According to rSCAN, Ga4B2As3Sb3 (space group P3m1) has a mean atomic volume of 22.7 Å3/atom.

According to rVV10, RuSeF (space group P3m1) has a ΔE_f of -0.75 eV atom⁻¹.

At the WC level, InAl2N3 (space group P-3m1) (at 6 GPa) shows a mean atomic volume of 9.5 Å3/atom.

According to HSE06 hybrid DFT, V4GaGe (space group P4/mmm) ((001) plane strained biaxially by +2%, remaining dimensions unchanged) has a lowest zone-centre optic mode frequency (negative when imaginary) of 128.8 cm^-1.